| Formula | Symmetry | System | Functional | Result |
|---|---|---|---|---|
| Ti2RuMo | #123 | - | PBE | N(E) within ~0.2 eV of EF 0.830 states/eV per atom; Fermi velocity averaged over the Fermi surface 4.674 10⁵ m/s |
| SrCu2P2 | #139 | lattice parameters set to SrCu2As2 values | PBEsol | N(E) within ~0.2 eV of EF 0.411 states/eV per atom |